| Crystal | Space group | Theory | Mean bond length between the Ti site and its 2 nearest neighbours [Å] |
|---|---|---|---|
| Ba$_{2}$TiO$_{2}$S$_{2}$ | P2$_{1}$/m | DFT-r2SCAN | 1.770 |